DFT results

With r²SCAN+U, we obtain for the (101) surface of SrV(AsO4)2 in C2/m (ending in O over O and 2 O, from the bulk band edges) a CBM depth below vacuum of 5.60 eV.

With r²SCAN, we obtain for La$_{10}$S$_{19}$(101) surface in P4$_2$/n, #86 (S (out of LaS) termination above half a plane of S, La (out of LaS) and LaS) an isotropic part of the surface stress tensor (positive for tension) of 0.5 N/m.

Calculations on C on O's site in Au2O3 in Fdd2 (site 16b at 0.02 0.33 0.13, in equilibrium with the phases into which the crystal would decompose) with r²SCAN with HSE06 band edges (remark: further charges may be stable) yield a defect formation energy E^f for a mid-gap Fermi level of 6.80 eV.

Calculations on interstitial oxygen in Y$_3$ScO$_6$ in Cmc2$_1$, #36 with HSE yield a (+2/+1) level relative to the valence band maximum of 0.72 eV, a (+2/+1) level's depth below the conduction band minimum of 4.67 eV, a (+1/0) level relative to the valence band maximum of 0.82 eV, a (+1/0) level's depth below the conduction band minimum of 4.58 eV, a (0/-2) level relative to the valence band maximum of 2.00 eV and a (0/-2) level's depth below the conduction band minimum of 3.40 eV.